Computed values

At the DFT (PBEsol) level, Mn2Sn3Pb in Fmm2, no. 42 shows a mean interatomic distance between lead and its 15 nearest neighbouring atoms of 3.226 Å.
According to DFT (PBEsol), Mn2SnPb3 in Fmm2 has a mean interatomic distance between lead and its 15 nearest neighbouring atoms of 3.322 Å.